Calculated properties

crystal	symmetry	system	functional	distance between Sb and its nearest neighbor Ge in the -1 charge state [angstrom]	Δr(Sb) from the lattice site, q = -1 [angstrom]
Ge4SeS3	P-1, No. 2	Sb_Se center, an ordered alloy	r2SCAN+rVV10	2.67	0.19